formula & symmetry & system & theory & remark & surface energy σ [J/m2] \\
\hline
InGaS3 & R3c & (11-20) surface, 12.7 Å film & PET-OMAD-S (machine-learned potential) & - & 0.20 \\
zinc silicon nitride (ZnSiN$_2$) & P3m1, no. 156 & (11-20) face, 9.2 Å thick layer & DFT-LDA & doubtful: it includes the strain energy of another functional's geometry & 1.34 \\
hexagonal cadmium(II) selenide(11-20) surface & - & 4.3 Å thick layer & DFT (PBE) & doubtful: it includes the strain energy of another functional's geometry & 0.20 \\
RuCuAl$_4$(101) surface & P4/mmm, no. 123 & 10.0 Å thick layer & DFT-LDA & doubtful: it includes the strain energy of another functional's geometry & 1.48 \\
AlBN2 & Cm & (010) surface, 8.2 Å film & optB88-vdW & doubtful: it includes the strain energy of another functional's geometry & 1.67 \\
orthorhombic CsPbBr3 & Pnma & (010) surface, 9.1 Å film & DFT (PBEsol) & - & 0.18 \\
vanadium aluminium carbide MAX phase(10-10) surface & - & 5.0 Å thick layer & PET-OMat-S (machine-learned potential) & - & 2.78 \\
GaAl$_4$Sb$_5$(11-20) surface & R3m, no. 160 & 6.5 Å thick layer & MACE-MPA-0 (machine-learned potential) & - & 0.48 \\
nickel monosilicide (NiSi) & Pmmn, no. 59 & (010) face, 8.2 Å thick layer & SevenNet-l3i5 (machine-learned potential) & doubtful & 1.56 \\
RuNiSnSi(100) surface & Pmn2$_1$, no. 31 & 3.7 Å thick layer & PET-OMat-S (machine-learned potential) & - & 1.24 \\
InGa4Sb5 & R3m & (11-20) surface, 8.8 Å film & DFT (PBE) & doubtful: it includes the strain energy of another functional's geometry & 0.37 \\
matlockite-type SrFCl(100) surface & P4/nmm, no. 129 & 8.3 Å thick layer & r²SCAN+D3(BJ)-ATM+SOC & doubtful: it includes the strain energy of another functional's geometry & 0.62 \\
HfWN2 & P-6m2 & (11-20) surface, 4.4 Å film & DFT (PBE) & doubtful: it includes the strain energy of another functional's geometry & 2.58 \\
indium mononitride (InN) & F-43m, no. 216 & (110) face, 10.6 Å thick layer & DFT (PBEsol) & - & 1.45 \\
TiNbAl$_4$(010) surface & Amm2, no. 38 & 3.9 Å thick layer & DFT (PBEsol) & doubtful: it includes the strain energy of another functional's geometry & 2.10 \\
Pt$_2$GeSi(100) surface & Pmma, no. 51 & 7.5 Å thick layer & revPBE & doubtful: it includes the strain energy of another functional's geometry & 0.47 \\